First-principles data

formula  space group  case  method  result
Sr$_{16}$CuCo$_7$Te$_8$O$_{48}$  P$\bar{1}$, No. 2  -  r2SCAN+U  D$_{calc}$ 6.03 g/cc; signed distance to the hull of all other phases (positive above) 2 meV/atom
PuAg$_2$  P6/mmm, No. 191  -  r2SCAN meta-GGA  bulk elastic modulus 76 GPa
Be8Cd8Si16BiAs31  P1  -  r2SCAN, without spin-orbit coupling, at 300 K  conduction-band density of states effective mass 0.56 m_0; valence-band DOS effective mass 0.96 m_0
MnFeB$_3$  Cmcm, No. 63  -  r2SCAN meta-GGA  D$_{calc}$ 6.04 g/cc; signed distance to the hull of all other phases (positive above) 29 meV/atom; E$_{coh}$ 5.57 eV per atom; Fermi-level density of states 0.25 per eV per atom
defect chalcopyrite Hg$_2$SnSe$_4$  I$\bar{4}$, No. 82  -  HSE06 with spin-orbit coupling where it matters, at 300 K  valence-band DOS effective mass m$_d$* from HSE06 0.55 m_0
ScNbNi$_6$  P6$_3$/mmc, No. 194  N$_{\mathrm{i}}$ defect  r2SCAN meta-GGA  E$_b$ of one added N atom 0.00 eV; relaxation volume of one N interstitial 8.5 Å3; change in total magnetization of the cell upon insertion of one N atom 0.00 μ_B
NaBiTe$_2$  R$\bar{3}$m, No. 166  -  HSE06 hybrid DFT  calculated band-gap energy 1.57 eV
Li$_2$HgHfF$_8$  I$\bar{4}$, No. 82  -  r2SCAN meta-GGA  calculated band-gap energy 4.60 eV
GeSeS (100)  P2$_1$/c, No. 14  -  r2SCAN+rVV10  ionisation energy 6.27 eV
ZrCuGe$_2$  P4/nmm, No. 129  -  r2SCAN meta-GGA  D$_{calc}$ 7.55 g/cc; signed distance to the hull of all other phases (positive above) -15 meV/atom; E$_{coh}$ 4.84 eV per atom; Fermi-level density of states 0.40 per eV per atom
KInTe$_2$  I4/mcm, No. 140  -  r2SCAN meta-GGA  rigidity modulus 12 GPa; E-modulus 29 GPa
Ba3SrO4  Pm-3m  -  r2SCAN meta-GGA  rigidity modulus 41 GPa; E-modulus 105 GPa